DFT results

According to sX-LDA, the (100) surface of BeCu2Br4 (I-42m) (5.6 Å film) has a VBM depth below vacuum of 7.63 eV.

At the rVV10 level, a sheet of PH4Br (P4/nmm) (1 layer) (remark: doubtful: two programs disagree under rVV10) shows a hole effective mass (harmonic mean over directions) of 1.665 m0.

According to hybrid DFT (HSE06), NbMoN2 (P63/mmc, hexagonal) has a DOS near EF (about ±0.4 eV) of 0.208 states/eV per atom.

According to HSE12s, the (11-20) surface of BaYPt2P2 (P-3m1) (8.2 Å film) has a calculated band gap of 0.00 eV.

At the PET-OMAD-S+D3(BJ) (machine-learned potential) level, Na3Ba3Sb2Bi (P-62m) shows an average volume per atom of 32.5 Å³ per atom.

According to HSEsol, Al substituting for Ge (site 2 of 3) in Y2AgNi3Ge4 (C222) (1 in 12) has a DOS near EF (about ±0.4 eV) of 0.342 states/eV per atom.

At the hybrid DFT (HSE06) level, Ta4Nb2C3 (P3m1, trigonal) shows a DOS near EF (about ±0.4 eV) of 0.216 states/eV per atom.

According to rVV10, Ir substituting for Sn (6-fold site) in Sn3O4 (P21/c) (1 in 12) has a net spin magnetization integrated over the cell of 1 μB and a largest local spin magnetic moment μ_spin of 0.525 μB.

According to rev-vdW-DF2, the (1 0 1) surface of Sc2HfIn3 (P4/mmm, tetragonal) (9.2 Å thick) has a DOS near EF (about ±0.2 eV) of 1.045 states/eV per atom.

According to DFT (r2SCAN), the (1 0 0) surface of Cs2IrFCl5 (I4mm, tetragonal) (10.7 Å thick) (remark: doubtful: the smearing may have much effect on the result) has an EA of 5.98 eV.

According to DFT (r2SCAN), a neutral missing W atom (site 1 of 3) in Ta2W5Mo (Pbam, orthorhombic) (32-atom cell, μi = μi(pure element)) has an E_form of 4.03 eV.

According to DFT (LDA), a neutral S antisite on the Pt site in PtSbS (P213, cubic) (24-atom host supercell) has a DOS near EF (about ±0.4 eV) of 0.438 states/eV per atom.